DFT results

crystal & space group & case & theory & remark & result & expt. \\
\hline
Ca3LaNP2 & Immm & - & r²SCAN+rVV10 & - & mean electron effective mass 0.35 m_e & - \\
Mg2SnS2Te & P3m1 & - & r2SCAN & - & formation energy -1.00 eV/atom & - \\
Ga7P4As3 & R3m & - & PBE0-1/3 & - & theoretical smallest direct gap 3.120 eV & - \\
CoPd2NiSi4 (cobalt palladium nickel silicide) & Pm & biaxial ε_∥ = -1%, (001) plane & r2SCAN & - & volume 13.1 Å³/atom & - \\
NaTlBr2Cl2 & Cm & - & PET-OMat-S+D3(BJ) (machine-learned potential) & - & bulk modulus 16 GPa & - \\
K2NiF4-type Ca2GeO4 & I4/mmm & biaxial ε_∥ = -0.75%, (100) plane & PBEsol & - & theoretical band gap 3.32 eV & - \\
H8N2ClF & F-43m & at 7.5 GPa & HSE06 & - & lattice constant a 6.871 Å; density 1.853 g/cm³; mean distance to the nearest neighbour 1.183 Å; shortest distance from F to its first shell of neighbours 1.940 Å; longest distance from F to its first shell of neighbours 1.940 Å; change in volume -15.58 % & - \\
C21H12OTe2 & P2/c & - & r²SCAN+rVV10 & doubtful: the cells may differ in a second way, such as a distortion that only some of them made, so their differences needn't come from the stated change & volume 11.3 Å³/atom & - \\
Rb2NaZnF6 (rubidium sodium zinc fluoride) & Fm-3m & - & WC & - & volume 15.2 Å³/atom & - \\
Li2YScSe4 & P2/m & - & LDA & - & formation energy -1.69 eV/atom & - \\
CsAcS2 (cesium actinium sulfide) & P63/mmc & - & SCAN+rVV10 & - & volume 34.3 Å³/atom & - \\
TiO & Fm-3m & - & LAK & - & density of states within about 0.2 eV of the Fermi level 0.654 states/eV per atom; mean Fermi velocity 5.607 10⁵ m/s; energy relative to the P-62m structure 364.6 meV/atom & - \\
pyrite-type RuS2 & Pa-3 & - & LDA & doubtful: it includes the strain energy of another functional's geometry & formation energy -0.85 eV/atom & formation enthalpy -206 kJ/mol (298 K) \\
AgAlS2 (silver aluminum sulfide) & P-4m2 & - & PBEsol+D3(BJ) & doubtful: it includes the strain energy of another functional's geometry & energy relative to the I-42d order 33.34 meV/atom & - \\
C4H6O2 & P21/c & under 3 GPa & rVV10 & - & hole mass (harmonic mean over directions) 3.280 m_e & - \\
KTlGe2H6 & Pm & - & r²SCAN+rVV10 & - & formation energy 0.01 eV/atom & - \\
AgCu2AsSe3S & Cm & - & r²SCAN0 & - & theoretical smallest direct gap 1.359 eV & - \\
Sc6SiC2I6 & C2/m & - & r²SCAN+D3(BJ) & - & formation energy -1.27 eV/atom & - \\
Cu2HgSnS4 (copper mercury tin sulfide) & Aem2 & - & r2SCAN & - & lattice constant a 7.903 Å; lattice constant b 7.903 Å; lattice constant c 11.05 Å; density 5.531 g/cm³; mean distance to the nearest neighbour 2.324 Å & Cu2HgSnS4 (tetragonal, I-42m): density 5.56 g/cm³ \\
Hf-Sn-Bi compound Hf6SnBi2 & P-62m & - & HSE06 & - & bulk modulus 117 GPa & - \\
Sr2ScIn3O8 (strontium scandium indium oxide) & R-3m & using the Sr2In3GaO8 cell parameters & r²SCAN+rVV10 & doubtful & hole mass (harmonic mean over directions) 1.972 m_e & - \\
Sc4NO3 & Pm-3m & - & GAM & - & Poisson's ratio (Hill average) 0.232; longitudinal speed of sound in a polycrystal 8.564 km/s; transverse speed of sound in a polycrystal 5.061 km/s; elastic Debye temperature 739.2 K & - \\
Mg2Y3Sn & P-3m1 & - & HSE06 & - & volume 26.5 Å³/atom & - \\
BaSrSc4O8 (barium strontium scandium oxide) & P1 & - & LDA & - & mean electron effective mass 0.52 m_e & - \\
SrAu2GeS2Se2 & P1 & - & SevenNet-0 (machine-learned potential) & doubtful: it relaxed to a cell whose proportions differ from the given one's by over 8% & volume 30.8 Å³/atom & - \\
CTe2 & Pbcn & - & HSE06+D3 & - & volume 38.6 Å³/atom & - \\
Ti3HfC4 (titanium hafnium carbide) & Cmmm & - & PET-OMat-S (machine-learned potential) & - & volume 10.8 Å³/atom & - \\
Xe & Fm-3m & under 4 GPa & rVV10 & - & elastic constant C44 16.70 GPa; Poisson's ratio (Hill average) 0.320 & - \\
CaMgZn2Se4 (calcium magnesium zinc selenide) & Imm2 & - & r2SCAN & - & energy relative to the Amm2 order 4.988 meV/atom & - \\
LaTaN2O & P3221 & - & MACE-MPA-0 (machine-learned potential) & - & bulk modulus 202 GPa & - \\
ZrTe (zirconium telluride) & P63mc & - & PBEsol & - & formation energy -0.38 eV/atom & - \\
MgSi2O5 & Cmcm & - & PBEsol & - & mean electron effective mass 0.46 m_e & - \\